First-principles data

crystal	symmetry	system	functional	remark	ionization energy I from DFT-HSE06 [eV]	EA (HSE06) [eV]
Ag2SiO3	P212121	(011) surface, against: water	HSE06, as a correction to r²SCAN+rVV10	about 0.8 eV less on a face of like energy	5.99	3.97